Ta2RuTiPb4O12 [No. 139]
functional: optB86b-vdW
density of states within about 0.4 eV of the Fermi level: 0.091 states/eV per atom